Calculated properties

Compound & Symmetry & Theory & n(V 3d) per atom summed over filled states & Band center ε_3d − E$_F$ of occupied V states [eV] & n(Mn 3d) per atom summed over filled states & Band center ε_3d − E$_F$ of occupied Mn states [eV] & n(Ni 3d) per atom summed over filled states & Band center ε_3d − E$_F$ of occupied Ni states [eV] \\
\hline
VMnNi2 & P4/mmm & r²SCAN & 3.9 & -2.35 & 5.8 & -2.73 & 8.8 & -2.37 \\